Calculated properties

Compound	Space group	System	Theory	Remark	Result
the reaction CCHC(O)CCHC* → CCHC(C)O* + CHC* on Mo(110)	-	-	optB88-vdW//rev-vdW-DF2	not checked against measurements	energy of reaction with all species adsorbed separately -0.55 eV
amorphous In-Ga-Zn-O (In:Ga:Zn = 10:1:1)	-	O atom (bonded to 3 In and 1 Zn; 3.27 Å from the defect) at an O vacancy holding one H (charge +1; as H on metal; the missing O was bonded to 4 In; nearest metals In at 2.2 Å, In at 2.2 Å, In at 2.3 Å, In at 2.3 Å and In at 3.4 Å)	DFT (r2SCAN)	such values missed their lab check; a learned potential made the glass	¹⁷O quadrupole coupling constant (C_Q) 2.19 MHz; electric field gradient asymmetry parameter 0.52
InGaZnO4	P2/m, no. 10	vacancy on the zinc sublattice, ordered cation arrangement, net magnetization 0 μB (q = 0), 1 μB (q = -1), local-minimum rather than ground-state structure for q = 0	HISS	one charge is never the lowest (negative U); may be a broken-symmetry spin state; the carrier changes its orbital on the way; such barriers missed their lab check, and real ones can be far lower	Marcus-theory energy barrier to hole capture, initial charge -1 0.00 eV
CHOH_ads → HCO_ads + H_ads on silicon-terminated CoSi2(111)	-	-	rev-vdW-DF2	not checked against measurements	energy of reaction with all species adsorbed separately -0.50 eV
gas-phase electron-impact dissociative ionization e + WF4 → WF3⁺ + F + 2e	-	-	CCSD(T)//ωB97X-D3(BJ)	not checked against measurements; a ground state's spin is unsure	thermodynamic threshold energy at 0 K 13.96 eV
otherwise clean Si(001)-2×1 with one C atom in the nearest like top site not bonded to the site	-	reaction SiH2* → SiH* + H* (decomposition of an adsorbed fragment; the group's H moves to a surface Si atom that is two bonds from its site) bridging the two atoms of one dimer (Si and Si), 2.36 nm² slab cell	rev-vdW-DF2//r2SCAN+rVV10	r2SCAN+rVV10 missed its lab check on barriers; the path was followed in a higher electronic state	activation energy 1.04 eV; activation energy for the back reaction 0.88 eV
Ti_Ta substitutional defect in amorphous Ta50Si20N30	-	site-averaged	RPBE on r2SCAN geometries	not checked against measurements; a learned potential made the glass; sites were chosen for an easy hop of the host's atom	binding energy of the solute–V_Ta pair at neighbouring sites (positive = bound) 0.00 eV; barrier to jump into a neighbouring Ta vacancy 1.10 eV; activation energy of the vacancy hop relative to that of Ta itself (difference in barriers minus vacancy binding) -0.51 eV
monoclinic (P21/c) ZrO2 with Si on 3.12% of the cation sites and uncompensated vacancies on 1.56% of the O sites	-	stress-free, one quasi-random Zr31SiO63 cell	HSE06 on r2SCAN+rVV10 geometries	not checked against measurements	top of the occupied states relative to that of the polar Pca2_1 phase, anion-aligned -0.20 eV; anion-aligned conduction band edge, with the polar Pca21 phase's conduction band edge as zero -0.22 eV